Crystal	Case	Functional	Result
the first intermediate in the aqueous oxidation of the Ga-As bond of GaCl2(H2O)-AsH2 (a cluster model of GaAs) by Br2	3 further explicit waters, etchant at 1 mol/L, multistep oxidation; at this point: with the bond whole and no new group other than water on the metal after the oxidant has split	B3LYP-D4/C-PCM	length of the Ga–As bond to the leaving group 2.513 Å
transition state 2 of the Ga(OH)2(H2O)-AsH2 + OH⁻ reaction in aqueous solution (Ga–As scission, cluster model of GaAs)	1 further explicit water, etchant at 1 mol/L, hydrolysis; at this point: H transfer	B3LYP-D4/C-PCM	length of the Ga–As bond to the leaving group 4.206 Å; absolute value of the imaginary frequency 1106 cm-1
first transition state in the aqueous oxidation of the Ga-As bond of GaCl2(H2O)-AsH2 (a cluster model of GaAs) by H2O2	3 further explicit waters, etchant at 1 mol/L, multistep oxidation; at this point: As-O forms, O-O breaks and 3 H transfers	B3LYP-D4/C-PCM	length of the Ga–As bond to the leaving group 2.431 Å; absolute value of the imaginary frequency 538 cm-1
the fifth intermediate in the aqueous oxidation of the Ga-As bond of GaCl2(H2O)-AsH2 (a cluster model of GaAs) by Br2	3 further explicit waters, etchant at 1 mol/L, multistep oxidation; at this point: with the bond whole and a new group other than water on the metal after the oxidant has split	B3LYP-D4/C-PCM	length of the Ga–As bond to the leaving group 2.505 Å; new Ga–Br bond length 2.354 Å; ∠(new ligand–central atom–leaving group) 111 deg